Calculated properties

crystal  case  theory  remark  net number of Mo atoms deposited per unit area per cycle at 300 °C [atoms/nm²]
thermal ALD of molybdenum on Mo(110) with Mo(CH2CHCH2)4 as the precursor, followed by O2 and then H2  doses: 10 Pa for 2 s then 100 Pa for 10 s then 100 Pa for 10 s, with 5 s purges  a mean-field microkinetic model on r2SCAN+rVV10//rev-vdW-DF2 (worse than guessing on published processes)  this model missed its lab check; the precursor already loosens a ligand as it lands; the model has no sink for the precursor's carbon, so any that stays limits growth; saturation is unsure, as dense layers rebuild the surface; no growth of Mo, with solid MoO2 favoured; that may be false, as this functional puts deposition too far uphill; not yet steady  0.00